First-principles data

compound  case  method  ZPE correction to the activation energy from the adsorbed state [eV]  ΔZPE (separated reactants → TS) [eV]  zero-point energy correction to the adsorption energy prior to reaction [eV]  ΔZPE_rxn (separated reactants → product) [eV]
bare α-quartz SiO2(0001), closed by siloxane bridges  etch step (*O)3SiF + HF(g) → (*O)2SiF2 + *OH (HF breaking the Si-O back bond; once the site has reacted with 1 HF), 1.44 nm² cell  r2SCAN+rVV10  -0.06  0.00  0.07  0.08